DFT results

Crystal; Space group; System; Method; Remark; Result
wurtzite AlN; #186; C_N–V_Al complex, charge -1, spin 1/2, about Cs symmetry, nucleus: Al with 3 N at 1.87 to 1.92 Å and 1 C at 1.94 Å, 3.12 Å from the atom with the most spin; PBEsol on HSE06 geometries; this charge is never the stable one; "quadrupole coupling eQVzz/h of ²⁷Al 5.72 MHz; net spin on the atom (in its Voronoi cell) 0.002 electrons"
alpha-Al₂O₃; #167; V_O–V_O complex, charge -1, spin 1/2, about Ci symmetry, nucleus: Al with 3 O at 1.88 to 2.06 Å, with the most spin, mean of 2 alike; HSE06 hybrid DFT; -; "quadrupole coupling eQVzz/h of ²⁷Al -13.6 MHz; field-gradient asymmetry η 0.52; net spin on the atom (in its Voronoi cell) 0.186 electrons; net s spin on the atom (in its PAW sphere) 0.026 electrons; net p spin on the atom (in its PAW sphere) 0.055 electrons; net d spin on the atom (in its PAW sphere) 0.016 electrons"
anatase (TiO₂); -; point defect Al_Ti, charge 0, spin 1/2, about Cs symmetry, nucleus: Al with 6 O at 1.85 to 1.94 Å, part of the defect, 1.94 Å from the atom with the most spin; DD-PBE0 on HSE06 geometries; a lower, rearranged state exists; "quadrupole coupling eQVzz/h of ²⁷Al 1.19 MHz; net spin on the atom (in its Voronoi cell) -0.006 electrons"
wurtzite GaN; -; Al_Ga–V_Ga complex, charge -1, spin 1, about C1 symmetry, nucleus: Al with 4 N at 1.80 to 1.92 Å, part of the defect, 3.87 Å from the atom with the most spin; PBEsol on HSE06 geometries; -; "quadrupole coupling eQVzz/h of ²⁷Al -7.84 MHz; net spin on the atom (in its Voronoi cell) 0.000 electrons"